PBEsol predicts that the Ti₂RhNiSb₂(112̄0) surface (space group #160) (10.5-Å-thick slab) has a net moment of 0.08 μB per atom.
BEEF-vdW gives the point defect Ta_Nb (site 1 of 5) in TiNb₁₀ (space group #12) (substituted fraction x = 1/30) (remark: doubtful: it includes the strain energy of another functional's geometry) a substitution energy of 0.02 eV.
SOGGA11 gives the point defect Zr_Ta (site 2 of 4) in Ta₄V₅WC₅ (space group #156) (25% Zr doping) a density of states within about 0.4 eV of the Fermi level of 0.571 states/eV per atom.
SevenNet-l3i5 (machine-learned potential) gives Y5SbBi4 (space group Immm) a shear modulus (Hill average) of 24.18 GPa, a Young's modulus (Hill average) of 63.31 GPa, a Poisson's ratio (Hill average) of 0.309, a longitudinal speed of sound in a polycrystal of 3.444 km/s, a transverse speed of sound in a polycrystal of 1.810 km/s and an elastic Debye temperature of 190.7 K.
HSEsol+SOC gives the BaCaAu₂As₂(112̄0) surface (space group #164) (4.5-Å-thick slab) an electron affinity of 2.77 eV.
r²SCAN gives the point defect P_N (site 4 of 5) in HfZr₆C₂N₅ (space group #44) (substituted fraction x = 1/10) (remark: doubtful: two programs disagree under PBEsol) a substitution energy of 2.82 eV.
HSE06 gives the (100) surface of Rh2In2Sn (space group P4/mbm) (3.5 Å film) a calculated band gap of 0.00 eV.
r2SCAN+SOC predicts that the CaIrSn₃(100) surface (space group #107) (9.5-Å-thick slab) has a work function of 4.10 eV.
HISS predicts that Hf₅TiPdSb (space group #25) has a density of states within about 0.4 eV of the Fermi level of 0.638 states/eV per atom and an energy of mixing from Ti6PdSb and Hf6PdSb in the Pm-3 structure of 17.46 meV/atom.
HSE06 predicts that the point defect Nb_Zr in HfZrSbAs (space group #186) (substituted fraction x = 1/8) has a substitution energy of 1.56 eV.
PBEsol predicts that the La₃AgAl₃Ge₂(101̄0) surface (space group #189) (12.6-Å-thick slab) has a work function of 2.49 eV.
r²SCAN predicts that Ba₃Sr₃Bi₂SbCl₃ (space group #8) has a volume of 38.3 Å³ per atom.